Simulation summary

When the etch reaction MnCl2(s) + Hacnac(g) → MnCl(acnac)(g) + HCl(g) (acnac = 4-iminopent-2-en-2-olate) of MnCl2 bulk phase in R-3m is calculated with rev-vdW-DF2//r2SCAN+rVV10 (remark: only r2SCAN+rVV10 has a lab check's verdict), the overall reaction energy, normalized per atom removed is 1.89 eV.